Computed values

| Compound | Case | Method | Remark | q (E_VBM ≤ EF ≤ E_CBM, Si0.75Ge0.25) [e] |
|---|---|---|---|---|
| SiO2 on pseudomorphic Si0.75Ge0.25(001) with the in-plane lattice constant of Si | Si dangling bond (backed by two Si and one Ge, a centre of the Pb family) with added SH near the interface, 0.9 angstroms inside the Si0.75Ge0.25 from interface 1 | HSE06 | one site in one model; shallow levels aren't counted; a lower structure may be missing; its depth differs with its charge | 0.00 |